Simulation summary

With VASP (PBEsol with hybrid band edges), we obtain for CuGaSe2:Zn (N_Zn = 10^18.5 cm⁻³, T_growth = 550 °C, anion share = 1, Cu share = 1) (remark: a lower limit) a log10 of the solubility per cm³ of 21.50.
With HSE (33% exact exchange) defect and phase energies in mass action, we obtain for GaAs:Be (N_Be = 10^20.5 cm⁻³, T_growth = 900 °C, anion share = 0.7) a log10 of the solubility per cm³ of 19.91 and a supersaturation of 0.270 eV.
Calculations on GaSe, doped with 10^17.3 cm⁻³ Cd, grown at 800 °C with anion share 1 with HSE06 defect and phase energies in mass action yield a log10 of the solubility per cm³ of 16.98 and a supersaturation of 0.125 eV.